Within r2SCAN+rVV10, one Ar atom in Si₂₇C₁₈O₄₅H₅₄ supercell representing low-k OSG (SiCOH) with 2 terminal methyls per 3 Si (at one cell's bottleneck, centred 1.54 Å from the nearest atom of the undisturbed glass, closest contact Ar to H 2.60 Å) (remark: not checked against measurements; the glass is a bond-switching model) is found to have a gas permeation barrier, taken as the maximum insertion energy along the easiest path through the glass with respect to the free gas of 0.29 eV, a diffusion barrier (highest point on the lowest-barrier path through the glass, relative to the lowest-energy site) of 0.55 eV and a ΔZPE (permeation barrier) of 0.01 eV.

One He atom in amorphous Al3O3N (at one cell's bottleneck, in a ring of 5 Al, 1 N and 4 O atoms, centred 1.67 Å from the nearest atom of the undisturbed glass, closest contact He to O 2.00 Å) was studied in r2SCAN+rVV10 (remark: not checked against measurements; a learned potential made the glass), where its gas permeation barrier, taken as the maximum insertion energy along the easiest path through the glass with respect to the free gas equals 1.73 eV, its diffusion barrier (highest point on the lowest-barrier path through the glass, relative to the lowest-energy site) equals 1.64 eV and its ΔZPE (permeation barrier) equals 0.09 eV.

Within r2SCAN on r2SCAN+rVV10 geometries, one CO2 molecule in a-SiOCN (11 at.% H, Si₄₀O₄₀N₁₈C₁₀H₁₄ supercell) (at one cell's bottleneck, in a ring of 8 Si, 2 C, 1 N and 5 O atoms, centred 1.86 Å from the nearest atom of the undisturbed glass, closest contact C to H 2.35 Å) (remark: not checked against measurements; the glass is a bond-switching model; for the intact gas, which may also react with the glass) is found to have a gas permeation barrier, taken as the maximum insertion energy along the easiest path through the glass with respect to the free gas of 1.41 eV and a diffusion barrier (highest point on the lowest-barrier path through the glass, relative to the lowest-energy site) of 1.71 eV.

Within rev-vdW-DF2 on r2SCAN+rVV10 geometries, one Ne atom in AlN in the amorphous state (at one cell's bottleneck, in a ring of 4 Al and 4 N atoms, centred 1.24 Å from the nearest atom of the undisturbed glass, closest contact Ne to Al 1.94 Å) (remark: not checked against measurements; a learned potential made the glass; bonds of the glass change) is found to have a gas permeation barrier, taken as the maximum insertion energy along the easiest path through the glass with respect to the free gas of 4.32 eV and a diffusion barrier (highest point on the lowest-barrier path through the glass, relative to the lowest-energy site) of 3.74 eV.

One CO2 molecule in bond-switching model of amorphous SiO₂ at normal density (at one cell's bottleneck, in a ring of 7 Si and 7 O atoms, centred 2.42 Å from the nearest atom of the undisturbed glass, closest contact C to O 2.55 Å) was studied in r2SCAN+rVV10 (remark: not checked against measurements; the glass is a bond-switching model), where its gas permeation barrier, taken as the maximum insertion energy along the easiest path through the glass with respect to the free gas equals 0.54 eV, its diffusion barrier (highest point on the lowest-barrier path through the glass, relative to the lowest-energy site) equals 1.11 eV and its ΔZPE (permeation barrier) equals 0.05 eV.

One NO molecule in a-SiCN:H with 39 at.% H (modeled as Si₃₆N₂₂C₂₈H₅₄) was studied in r2SCAN+rVV10 (remark: not checked against measurements; the glass is a bond-switching model; the search can miss sites where the gas takes an electron or reacts; in some cells the barrier is only a lower bound for its path, or the top is approximate, as no saddle converged), where its energy barrier for permeation from the gas phase to the highest saddle point on the most favourable path through the glass, median across 5 simulation cells equals 0.16 eV, its E_perm incl. ZPE (top of easiest path through the glass vs. free gas, median of 5 cells) equals 0.20 eV, its migration barrier from the lowest-energy site to the highest saddle point on the most favorable path through the glass, median across 5 simulation cells equals 0.46 eV and its diffusion activation barrier ED with zero-point vibrational energy (deepest well to the highest point on the easiest path through the amorphous matrix, median for 5 cells) equals 0.47 eV.

Within r2SCAN+rVV10, one He atom in borophosphosilicate glass (BPSG) with 3 B and 2 P atoms per 14 Si atoms (Si₂₈B₆P₄O₇₅ cell) (at one cell's bottleneck, in a ring of 7 Si, 1 B, 3 P and 11 O atoms, centred 2.42 Å from the nearest atom of the undisturbed glass, closest contact He to O 2.48 Å) (remark: not checked against measurements; the glass is a bond-switching model) is found to have a gas permeation barrier, taken as the maximum insertion energy along the easiest path through the glass with respect to the free gas of 0.11 eV, a diffusion barrier (highest point on the lowest-barrier path through the glass, relative to the lowest-energy site) of 0.16 eV and a ΔZPE (permeation barrier) of 0.04 eV.

One CO2 molecule in a-SiO₂ with OH:Si = 1:6 (Si₃₆O₇₅H₆ cell) (at one cell's bottleneck, centred 0.7 Å from the nearest atom of the undisturbed glass, closest contact O to H 1.97 Å) was studied in r2SCAN on r2SCAN+rVV10 geometries (remark: not checked against measurements; the glass is a bond-switching model; a lower path may be missing), where its gas permeation barrier, taken as the maximum insertion energy along the easiest path through the glass with respect to the free gas equals 0.82 eV and its diffusion barrier (highest point on the lowest-barrier path through the glass, relative to the lowest-energy site) equals 0.98 eV.

Within r2SCAN on r2SCAN+rVV10 geometries, one NH3 molecule in hydrogenated amorphous silicon nitride (SiN:H) with 20% H (modelled as Si44N62H26) (remark: not checked against measurements; the glass is a bond-switching model; for the intact gas, which may also react with the glass; in some cells a lower path may be missing) is found to have an energy barrier for permeation from the gas phase to the highest saddle point on the most favourable path through the glass, median across 5 simulation cells of 2.02 eV.

Within PBE0-D3(BJ) on r2SCAN+rVV10 geometries, one NO molecule in a-SiCN:H with 21 at.% H (modeled as Si₄₆N₃₂C₂₆H₂₈) (at one cell's bottleneck, in a ring of 11 Si, 7 C and 4 N atoms, centred 1.89 Å from the nearest atom of the undisturbed glass, closest contact O to H 2.05 Å) (remark: not checked against measurements; the glass is a bond-switching model; the search can miss sites where the gas takes an electron or reacts; for the intact gas, which may also react with the glass) is found to have a gas permeation barrier, taken as the maximum insertion energy along the easiest path through the glass with respect to the free gas of 0.40 eV and a diffusion barrier (highest point on the lowest-barrier path through the glass, relative to the lowest-energy site) of 0.65 eV.

Within r2SCAN+rVV10, one He atom in amorphous Nb2O5 (remark: not checked against measurements; a learned potential made the glass) is found to have an energy barrier for permeation from the gas phase to the highest saddle point on the most favourable path through the glass, median across 5 simulation cells of 0.53 eV, an E_perm incl. ZPE (top of easiest path through the glass vs. free gas, median of 5 cells) of 0.59 eV, a migration barrier from the lowest-energy site to the highest saddle point on the most favorable path through the glass, median across 5 simulation cells of 0.57 eV and a diffusion activation barrier ED with zero-point vibrational energy (deepest well to the highest point on the easiest path through the amorphous matrix, median for 5 cells) of 0.60 eV.

One Ne atom in Al₂O₃ in the amorphous state (at one cell's bottleneck, in a ring of 6 Al and 6 O atoms, centred 0.68 Å from the nearest atom of the undisturbed glass, closest contact Ne to O 2.17 Å) was studied in r2SCAN+rVV10 (remark: not checked against measurements; a learned potential made the glass; bonds of the glass change), where its gas permeation barrier, taken as the maximum insertion energy along the easiest path through the glass with respect to the free gas equals 3.44 eV, its diffusion barrier (highest point on the lowest-barrier path through the glass, relative to the lowest-energy site) equals 3.29 eV and its ΔZPE (permeation barrier) equals 0.04 eV.

Within PBE0-D3(BJ) on r2SCAN+rVV10 geometries, one N2 molecule in HfO₂ in the amorphous state (remark: not checked against measurements; a learned potential made the glass; for the intact gas, which may also react with the glass; in some cells the gas reacts beyond the saddle, or a lower path may be missing, or the gas is partly an ion, which semilocal DFT favours, or the gas only turns or shifts at the saddle) is found to have an energy barrier for permeation from the gas phase to the highest saddle point on the most favourable path through the glass, median across 5 simulation cells of 5.03 eV and a migration barrier from the lowest-energy site to the highest saddle point on the most favorable path through the glass, median across 5 simulation cells of 3.33 eV.

Within rev-vdW-DF2 on r2SCAN+rVV10 geometries, one Ne atom in hydrogenated amorphous silicon carbide (SiC:H) with 42% H (modelled as Si40C44H60) (at one cell's bottleneck, centred 1.71 Å from the nearest atom of the undisturbed glass, closest contact Ne to H 1.93 Å) (remark: not checked against measurements; the glass is a bond-switching model) is found to have a gas permeation barrier, taken as the maximum insertion energy along the easiest path through the glass with respect to the free gas of 0.61 eV and a diffusion barrier (highest point on the lowest-barrier path through the glass, relative to the lowest-energy site) of 0.63 eV.

One HCl molecule in Si₄O₅N₂ in the amorphous state (at one cell's bottleneck, in a ring of 6 Si, 1 N and 5 O atoms, centred 1.93 Å from the nearest atom of the undisturbed glass, closest contact H to O 2.25 Å) was studied in r2SCAN on r2SCAN+rVV10 geometries (remark: not checked against measurements; a learned potential made the glass; for the intact gas, which may also react with the glass), where its gas permeation barrier, taken as the maximum insertion energy along the easiest path through the glass with respect to the free gas equals 2.67 eV and its diffusion barrier (highest point on the lowest-barrier path through the glass, relative to the lowest-energy site) equals 2.87 eV.

One triplet O2 molecule in organosilicate glass (SiCOH) with CH2 as a quarter of its bridges (modelled as Si32C16O48H32) (at one cell's bottleneck, in a ring of 7 Si, 1 C and 6 O atoms, centred 2.02 Å from the nearest atom of the undisturbed glass, closest contact O to H 2.19 Å) was studied in r2SCAN on r2SCAN+rVV10 geometries (remark: not checked against measurements; the glass is a bond-switching model; the search can miss sites where the gas takes an electron or reacts), where its gas permeation barrier, taken as the maximum insertion energy along the easiest path through the glass with respect to the free gas equals 1.00 eV and its diffusion barrier (highest point on the lowest-barrier path through the glass, relative to the lowest-energy site) equals 1.10 eV.

Within PBE0-D3(BJ) on r2SCAN+rVV10 geometries, one CH4 molecule in low-k organosilicate glass (SiCOH) with a 1:3 CH3:Si ratio (Si₃₀C₁₀O₅₅H₃₀ supercell) (at one cell's bottleneck, centred 1.53 Å from the nearest atom of the undisturbed glass, closest contact H to H 2.12 Å) (remark: not checked against measurements; the glass is a bond-switching model; a lower path may be missing) is found to have a gas permeation barrier, taken as the maximum insertion energy along the easiest path through the glass with respect to the free gas of 0.71 eV and a diffusion barrier (highest point on the lowest-barrier path through the glass, relative to the lowest-energy site) of 1.00 eV.

Within r2SCAN+rVV10, one NH3 molecule in FSG dielectric (SiOF) with [F] = 7 at.% (Si₃₆F₈O₆₈) (at one cell's bottleneck, centred 2.26 Å from the nearest atom of the undisturbed glass, closest contact H to O 2.19 Å) (remark: not checked against measurements; the glass is a bond-switching model; a lower path may be missing) is found to have a gas permeation barrier, taken as the maximum insertion energy along the easiest path through the glass with respect to the free gas of 0.19 eV, a diffusion barrier (highest point on the lowest-barrier path through the glass, relative to the lowest-energy site) of 0.73 eV and a ΔZPE (permeation barrier) of 0.12 eV.

Within r2SCAN on r2SCAN+rVV10 geometries, one Ar atom in amorphous Si2N2O (at one cell's bottleneck, in a ring of 6 Si, 5 N and 1 O atoms, centred 1.82 Å from the nearest atom of the undisturbed glass, closest contact Ar to N 2.39 Å) (remark: not checked against measurements; a learned potential made the glass) is found to have a gas permeation barrier, taken as the maximum insertion energy along the easiest path through the glass with respect to the free gas of 4.87 eV and a diffusion barrier (highest point on the lowest-barrier path through the glass, relative to the lowest-energy site) of 3.74 eV.

Within r2SCAN+rVV10, one H2 molecule in Si₃N₄ in the amorphous state (remark: not checked against measurements; a learned potential made the glass; for the intact gas, which may also react with the glass; in some cells the gas reacts beyond the saddle) is found to have an energy barrier for permeation from the gas phase to the highest saddle point on the most favourable path through the glass, median across 5 simulation cells of 2.74 eV, an E_perm incl. ZPE (top of easiest path through the glass vs. free gas, median of 5 cells) of 3.00 eV, a migration barrier from the lowest-energy site to the highest saddle point on the most favorable path through the glass, median across 5 simulation cells of 2.73 eV and a diffusion activation barrier ED with zero-point vibrational energy (deepest well to the highest point on the easiest path through the amorphous matrix, median for 5 cells) of 2.86 eV.

One NH3 molecule in non-crystalline silicon oxycarbide containing 9 atom % C but no H (simulation cell Si₄₂C₁₀O₆₄) (at one cell's bottleneck, in a ring of 14 Si, 2 C and 12 O atoms, centred 2.97 Å from the nearest atom of the undisturbed glass, closest contact H to O 2.45 Å) was studied in rev-vdW-DF2 on r2SCAN+rVV10 geometries (remark: not checked against measurements; the glass is a bond-switching model; for the intact gas, which may also react with the glass; a lower path may be missing), where its gas permeation barrier, taken as the maximum insertion energy along the easiest path through the glass with respect to the free gas equals -0.21 eV and its diffusion barrier (highest point on the lowest-barrier path through the glass, relative to the lowest-energy site) equals 0.48 eV.

Within r2SCAN+rVV10, one Kr atom in hydrogenated amorphous carbon with 36 atomic percent hydrogen (simulated as C₉₆H₅₄) (remark: not checked against measurements; the glass is a bond-switching model) is found to have an energy barrier for permeation from the gas phase to the highest saddle point on the most favourable path through the glass, median across 5 simulation cells of 2.85 eV, an E_perm incl. ZPE (top of easiest path through the glass vs. free gas, median of 5 cells) of 2.88 eV, a migration barrier from the lowest-energy site to the highest saddle point on the most favorable path through the glass, median across 5 simulation cells of 2.77 eV and a diffusion activation barrier ED with zero-point vibrational energy (deepest well to the highest point on the easiest path through the amorphous matrix, median for 5 cells) of 2.78 eV.

Within PBE0-D3(BJ) on r2SCAN+rVV10 geometries, one Cl2 molecule in Si₃₂P₄O₇₄ model of phosphosilicate glass with one phosphorus atom per eight silicon atoms (at one cell's bottleneck, in a ring of 8 Si, 1 P and 9 O atoms, centred 2.17 Å from the nearest atom of the undisturbed glass, closest contact Cl to O 2.72 Å) (remark: not checked against measurements; the glass is a bond-switching model) is found to have a gas permeation barrier, taken as the maximum insertion energy along the easiest path through the glass with respect to the free gas of 1.21 eV and a diffusion barrier (highest point on the lowest-barrier path through the glass, relative to the lowest-energy site) of 1.59 eV.

Within PBE0-D3(BJ) on r2SCAN+rVV10 geometries, one H2O molecule in amorphous HfSiO4 (remark: not checked against measurements; a learned potential made the glass; for the intact gas, which may also react with the glass; in some cells a lower path may be missing, or the barrier is only a lower bound for its path, or the gas only turns or shifts at the saddle, or one of the path's saddles is unconfirmed, so the barrier may be too low) is found to have an energy barrier for permeation from the gas phase to the highest saddle point on the most favourable path through the glass, median across 5 simulation cells of 0.38 eV and a migration barrier from the lowest-energy site to the highest saddle point on the most favorable path through the glass, median across 5 simulation cells of 1.56 eV.

One Kr atom in sp²-bonded amorphous BN (at one cell's bottleneck, in a ring of 7 B and 7 N atoms, centred 0.92 Å from the nearest atom of the undisturbed glass, closest contact Kr to B 1.93 Å) was studied in r2SCAN on r2SCAN+rVV10 geometries (remark: not checked against measurements; the glass is a bond-switching model; bonds of the glass change), where its gas permeation barrier, taken as the maximum insertion energy along the easiest path through the glass with respect to the free gas equals 6.81 eV and its diffusion barrier (highest point on the lowest-barrier path through the glass, relative to the lowest-energy site) equals 6.73 eV.

Within r2SCAN+rVV10, one NH3 molecule in Si₂₂C₂₂O₃₃H₆₆ supercell representing low-k OSG (SiCOH) with one terminal methyl per Si (remark: not checked against measurements; the glass is a bond-switching model; in some cells what the saddle joins is unconfirmed, or the barrier is only a lower bound for its path, or a lower path may be missing, or one of the path's saddles is unconfirmed, so the barrier may be too low, or the top is approximate, as no saddle converged, or the gas only turns or shifts at the saddle) is found to have an energy barrier for permeation from the gas phase to the highest saddle point on the most favourable path through the glass, median across 5 simulation cells of -0.03 eV, an E_perm incl. ZPE (top of easiest path through the glass vs. free gas, median of 5 cells) of 0.04 eV, a migration barrier from the lowest-energy site to the highest saddle point on the most favorable path through the glass, median across 5 simulation cells of 0.40 eV and a diffusion activation barrier ED with zero-point vibrational energy (deepest well to the highest point on the easiest path through the amorphous matrix, median for 5 cells) of 0.41 eV.